Calculated properties

Formula	Case	Theory	Remark	Result
amorphous In-Ga oxide (In:Ga = 2:1)	O atom (neighbours Ga at 2.01 Å (which has 5 O), In at 2.14 Å (5 O), In at 2.15 Å (6 O), In at 2.37 Å (6 O)), defect-free, quenched sample 4, 1 eV broadening, energy scale calibrated to ZnO's measured peak	LAK with a full core hole on r2SCAN geometries	such values missed their lab check; a learned potential made the glass	O K-edge onset energy (σ = 0.25 Mb) 531.84 eV; O K-edge absorption centroid position in the 528–548 eV window 538.59 eV; O K-edge XAS peak position (1st of 3 peaks) 533.3 eV; photon energy of O K-edge absorption peak 2 of 3 537.4 eV; energy of the 3rd of 3 peaks in the O K-edge XAS spectrum 540.5 eV
InGaZnO$_4$ quenched into the amorphous state at 3 K ps⁻¹	O atom (neighbours Ga at 1.79 Å (which has 4 O), Zn at 1.90 Å (4 O), In at 2.15 Å (6 O)), no defects, quench #5, broadening = 1 eV, energy calibrated to expt. ZnO peak	LAK with a full core hole on r2SCAN geometries	such values missed their lab check; a learned potential made the glass	O K-edge onset energy (σ = 0.25 Mb) 532.13 eV; O K-edge absorption centroid position in the 528–548 eV window 538.23 eV; O K-edge XAS peak position (1st of 2 peaks) 534.7 eV; photon energy of O K-edge absorption peak 2 of 2 537.1 eV
amorphous gallium zinc oxide with an atomic Ga:Zn ratio of 5:1	O atom (neighbours Ga at 1.83 Å (which has 4 O), Ga at 1.90 Å (4 O), Zn at 1.95 Å (4 O)), no defects, quench #7, broadening = 1 eV, energy calibrated to expt. ZnO peak	LAK with a full core hole on r2SCAN geometries	such values missed their lab check; a learned potential made the glass	O K-edge onset energy (σ = 0.25 Mb) 532.65 eV; O K-edge absorption centroid position in the 528–548 eV window 538.74 eV; E$_{peak}$ of the O K-edge absorption (single peak) 537.7 eV
amorphous gallium zinc oxide with an atomic Ga:Zn ratio of 1:2	O atom (neighbours Ga at 1.80 Å (which has 4 O), Zn at 2.02 Å (4 O), Zn at 2.02 Å (5 O)), no defects, quench #2, broadening = 1 eV, energy calibrated to expt. ZnO peak	r2SCAN with a full core hole	such values missed their lab check; a learned potential made the glass	O K-edge onset energy (σ = 0.25 Mb) 532.05 eV; O K-edge absorption centroid position in the 528–548 eV window 538.38 eV; O K-edge XAS peak position (1st of 3 peaks) 534.2 eV; photon energy of O K-edge absorption peak 2 of 3 537.2 eV; energy of the 3rd of 3 peaks in the O K-edge XAS spectrum 544.7 eV